Simulation summary

AlSe (aluminium monoselenide) (#160) by HSE06+D3(BJ) => volume 23.7 Å3/atom
ordered Sn₀.₄Ge₀.₆Se₀.₄Te₀.₆ (#8) by PBEsol (remark: doubtful: the gap is so narrow that the bands may be crossed or inverted) => calculated VBM–CBM gap 0.04 eV
CNS₂Y₄ (#10) by PBEsol => formation energy per atom -1.72 eV/atom
AlAs₂Ga₂P (#119) by B3PW91 => calculated direct band gap 2.460 eV
B₂GaO₆Sr (#148) by r²SCAN => volume 11.3 Å3/atom
BaSrMg2Si2 (P4mm) by HSE06 => calculated VBM–CBM gap 0.00 eV
rock-salt NbC (Fm-3m), +1% biaxial strain in the (110) plane by r²SCAN (remark: doubtful) => electron-phonon mass enhancement parameter λ 1.121, electronic mean free path at room temperature 2.758 nm [measured: unstrained NbC (Fm-3m): electron–phonon coupling constant = 0.61]
Ag₄CaPd (#216), -1% biaxial strain in the (111) plane by PBEsol (remark: without LO-TO splitting) => highest Γ-point phonon frequency 277 cm-1